DFT results

| Crystal | Case | Theory | min. d(Sb–O), adsorbate Sb to surface O [Å] | d_min(H···Br) for O-H···Br hydrogen bonds donated by the surface [Å] | Maximum change in Br–Sb bond length upon adsorption [Å] |
|---|---|---|---|---|---|
| SbBr₃ on α-cristobalite SiO₂(101) with 4.9 single silanols per nm² | adsorbed as the whole molecule, 0.61 per square nanometre | r²SCAN+rVV10 | 2.70 | 2.42 | 0.080 |